Calculated properties

| formula | system | functional | remark | result |
|---|---|---|---|---|
| hydroxylated m-HfO<sub>2</sub>(-111) (2.3 terminal OH nm⁻², 2.3 bridging OH nm⁻²) | reaction O-TiCl3* + H2O → O-TiCl2(OH)* + HCl (co-reactant's ligand exchange; following O-H* + TiCl4 → O-TiCl3* + HCl; the grafted Ti is bonded to two O of the surface), 1.31 nm² cell | r2SCAN+rVV10 | the saddle covers only part of the step; charges from the smooth valence density | Bader charge of the reacting Ti atom at the transition state 2.17 e; Bader charge of the reacting Cl atom at the transition state -0.73 e; Bader charge of the reacting O atom at the transition state -1.32 e; Bader charge of the reacting H atom at the transition state 0.66 e |
| α-cristobalite SiO<sub>2</sub>(101) with a single-silanol surface concentration of 4.9 × 10¹⁴ cm⁻² | reaction Ga-O-H* + Ti(OMe)4 → Ga-O-Ti(OMe)3* + MeOH (next cycle's ligand exchange; following O-H* + GaMe3 → O-GaMe2* + CH4 and then O-GaMe2* + H2O → O-GaMe(OH)* + CH4 and then O-GaMe(OH)* + H2O → O-Ga(OH)2* + CH4; the grafted Ga is bonded to one O and one OH of the surface), 1.63 nm² cell | r2SCAN+rVV10 | the reference surface relaxed to a lower form; the starting fragment isn't quite the equation's; charges from the smooth valence density | Bader charge of the reacting Ti atom at the transition state 2.27 e |
| anatase TiO<sub>2</sub>(101) fluorinated to 5.2 terminal plus 5.2 bridging F per nm² | etch step *TiF + *O + HF(g) + H2O(g) → *TiF-F + *O-H + H2O(g), where F is shared with Ti (HF splitting its H-F bond over TiF and O, with H2O as the proton's relay), at a site with one Ti that starts bonded to O at 1.86, O at 1.93, O at 1.93, O at 1.96, O at 2.00 and F at 1.98 Å, 1.16 nm² cell | r2SCAN+rVV10 | the saddle covers only a later part of the step; charges from the smooth valence density | Bader charge of the reacting Ti atom at the transition state 2.37 e; Bader charge of the reacting F atom at the transition state -0.70 e |